Compound & Case & Functional & Remark & Result \\
\hline
LaS/CdTe(001) & - & r²SCAN & - & interface energy -0.05 J/m² \\
I4/mmm Ba3In2O6(001) on P42/nmc ZrO2(001) & - & r2SCAN+rVV10 & - & work of separation 1.19 J/m²; shortest distance across 1.89 Å; interface dipole -2.61 eV \\
cubic Laves phase YNi2(100)/cubic GaP(100) junction & - & r2SCAN+rVV10 & - & shortest distance across 2.15 Å \\
orthorhombic InS(100)/cubic TlBr(110) heterojunction & - & r2SCAN+rVV10 with HSE06 band edges & - & valence offset (film less substrate) -1.48 eV; conduction offset (film less substrate) -1.44 eV \\
CuAu(101)/Ta3N5(011) interface & - & r2SCAN+rVV10 with HSE06 band edges & - & electron barrier 0.14 eV \\
Pmmn Cu3Sn(100) on Pmc21 ScAlN2(010) [wurtzite (10-10)] & - & r2SCAN+rVV10 & - & shortest distance across 2.04 Å; interface dipole 2.37 eV \\
Pb(001)/WB(112) interface & - & r2SCAN+rVV10 & - & work of separation 1.53 J/m²; work of adhesion (at most twice the metal's surface energy) 0.93 J/m²; contact angle 0 degrees; spacing 2.26 Å \\
largely disordered Zr3Ni on amorphous HfO2 with 7 O/nm² between them & - & r²SCAN & a learned potential made the glass & work function of the parted electrode 3.564 eV \\
α-Ta(110)/monoclinic ZrSe3(001) junction & - & r2SCAN+rVV10 & - & shortest distance across 2.51 Å; interface dipole 0.18 eV \\
crystalline NbZrN2 electrode on a-Al2O3, interfacial oxygen 2 nm⁻² & - & r²SCAN & a learned potential made the glass & work function of the parted electrode 4.757 eV; unrelaxed work of separation 3.598 J/m² \\
C2/c Cu6Sn5(100) on P-4m2 InGaP2(100) [zincblende (110)] & - & r2SCAN+rVV10 with HSE06 band edges & this method failed a lab check: a barrier's change between two metals on one substrate & electron barrier 0.97 eV; hole barrier 0.81 eV \\
Ni3Sb/6H-SiC(0001) & - & r2SCAN with HSE06 band edges & this method failed its lab check & electron barrier 1.08 eV; hole barrier 1.83 eV \\
As in place of Si at the interface of Ti3SiC2(0001) on 4H-SiC(0001) & 3.05×10¹⁴ per cm² & HSE & the cell has a built-in field; a lone dopant may differ; an idealized interface; the same calculation in r2SCAN failed its lab check on Si and Ge & electron barrier 0.62 eV; hole barrier 2.51 eV \\
orthorhombic CsO(010)/cubic InP(111)B junction & - & r2SCAN+rVV10 & - & work of separation 0.74 J/m²; shortest distance across 2.11 Å; interface dipole -1.65 eV \\
orthorhombic PdF4(110)/orthorhombic InGaN2(010) [wurtzite (10-10)] heterojunction & - & r2SCAN+rVV10 with HSE06 band edges & - & valence offset (film less substrate) -1.13 eV; conduction offset (film less substrate) 0.24 eV \\
monolayer PtSeTe stacked on monolayer PdSe2 & - & r2SCAN+rVV10 with HSE06 band edges & - & electron barrier from the lower sheet into the upper -0.092 eV \\
Fd-3m Si(110) on Pnma MoO3(100) & - & r2SCAN+rVV10 & - & work of separation 1.68 J/m²; shortest distance across 1.63 Å; interface dipole -1.61 eV \\
β-Mo2N(100)/hexagonal Nb4AlC3(0001) junction & - & r2SCAN+rVV10 & - & work of separation 4.20 J/m²; shortest distance across 2.20 Å; contact potential -0.58 eV \\
LaAl0.75Ga0.25O3/PbTiO3 interface grown on LaAl0.75Ga0.25O3(001) & - & a dielectric-dependent hybrid + spin-orbit coupling & this method failed a lab check: barrier for electrons & electron barrier from the first layer into the second -2.242 eV \\
F-43m GaN(110) on Pna21 CdP2(100) & - & r2SCAN+rVV10 with HSE06 band edges & - & valence offset (film less substrate) -1.05 eV; conduction offset (film less substrate) -0.16 eV \\
La2Sn5/3C-SiC(100) & - & r2SCAN with HSE06 band edges & this method failed its lab check & electron barrier 0.39 eV; hole barrier 1.83 eV \\
bcc Nb(100)/rhombohedral CaMgC2O6(10-14) junction & - & r2SCAN+rVV10 & - & shortest distance across 2.13 Å; interface dipole 0.86 eV \\
interface between a-Nb0.9Sm0.1O1.75N0.44 and monolayer WSe2 & - & dielectric-dependent PBE0 & a learned potential made the glass; this method failed its lab check; 4f levels left out & calculated insulator gap 3.932 eV \\
MgRh on ZnO(000-1) & - & r2SCAN with HSE06 band edges & this method failed its lab check & electron barrier 0.20 eV; hole barrier 2.30 eV \\